Calculated properties

Compound, Space group, Theory, Remark, Top optical phonon [cm⁻¹]
double perovskite Ba2FeMoO6, #225, SevenNet-0 (machine-learned potential), without LO-TO splitting, 745
cubic TiNb3Li4 intermetallic, #229, r2SCAN, without LO-TO splitting, 478